formula & symmetry & system & functional & surface energy [J m-2] \\
\hline
Bi$_2$CaSe$_4$(001) surface & Pm & - & r2SCAN meta-GGA & 0.06 \\
Sr4Cd3Tl & I4/mmm & (114) surface & r2SCAN meta-GGA & 0.56 \\
RuLaCa$_2$O$_6$(111) surface & Pc & - & r2SCAN meta-GGA & 1.22 \\
TiTa6W5 & Amm2 & (106) surface & r2SCAN meta-GGA & 2.87 \\
DyNbO4 & I41/a & (114) surface & r2SCAN meta-GGA & 1.18 \\
As$_2$SO$_6$(001) surface & P2$_1$2$_1$2 & - & r2SCAN+D4 & 0.17 \\
SnGa$_2$MgN$_4$(110) surface & I$\bar{4}$2m & - & r2SCAN meta-GGA & 1.87 \\
La10C4I15 & P-1 & (101) surface & r2SCAN+rVV10 & 0.29 \\
Sr2CaWO6 & P21/c & (11-3) surface & r2SCAN+rVV10 & 1.34 \\
Tl$_3$CdSr$_4$(114) surface & I4/mmm & - & DFT (PBEsol) & 0.56 \\
SnPd$_2$Ba(001) surface & Pmmn & - & r2SCAN meta-GGA & 0.47 \\
Nd2Te4O11 & C2/c & (101) surface & r2SCAN meta-GGA & 0.38 \\